stishovite (silicon dioxide), (110) slab, 5.9 Å thick by HSE06@PBE -> conduction band minimum below the vacuum level 3.2 eV; vs experimental value: SiO2 (amorphous): electron affinity 0.9 eV (298 K)
pyrite-type CdS2 (Pa-3), (001) surface, 6.3 Å film by PBE+rVV10L -> conduction band minimum below the vacuum level 3.9 eV
disilver trioxide (Fdd2), (010) slab, 12.8 Å thick by DFT-PBE -> conduction band minimum below the vacuum level 6.7 eV
rock-salt LaSb (Fm-3m), (110) surface, 9.1 Å film by DFT-r2SCAN -> conduction band minimum below the vacuum level 3.5 eV
MgZnO2 (R-3m), (11-20) slab, 9.0 Å thick by DFT-PBEsol -> conduction band minimum below the vacuum level 3.7 eV
WS3 (P4/ncc), sheet, 1 layer by PBE+D3(BJ) -> conduction band minimum below the vacuum level 4.7 eV
rutile SnO2 (P42/mnm), (001) surface, 6.4 Å film by SCAN -> conduction band minimum below the vacuum level 6.0 eV; vs experimental value: SnO2 (P42/mnm): electron affinity 4.8 eV
In4GaAs5 (Imm2), (010) slab, 10.8 Å thick by DFT-HSE06 -> conduction band minimum below the vacuum level 4.1 eV
rock salt barium sulphide (Fm-3m), (110) slab, 13.3 Å thick by WC -> conduction band minimum below the vacuum level 2.1 eV; vs experimental value: BaS (cubic, Fm-3m): electron affinity 0.84 eV (800 K)
MgZn3S2Se2 (P3m1), (11-20) surface, 6.0 Å film by r2SCAN+D3(BJ)-ATM -> conduction band minimum below the vacuum level 3.3 eV
W2S3Se (Cm), ultrathin sheet, 2-layer by PBE+D3(BJ) (remark: doubtful) -> conduction band minimum below the vacuum level 3.7 eV
β-gallium(II) sulfide, ultrathin sheet, thickness 1 layer by optB86b-vdW -> conduction band minimum below the vacuum level 3.9 eV
FeOCl-type zirconium nitride bromide, ultrathin sheet, 2-layer by DFT (LDA) -> conduction band minimum below the vacuum level 4.9 eV
Pb6SnGeI16, ultrathin sheet by DFT-PBEsol -> conduction band minimum below the vacuum level 3.9 eV
Si4C (R3m), (11-20) slab, 3.5 Å thick by DFT (LDA) -> conduction band minimum below the vacuum level 4.5 eV
Sn2SiGeSe8, ultrathin sheet by PW91 -> conduction band minimum below the vacuum level 5.6 eV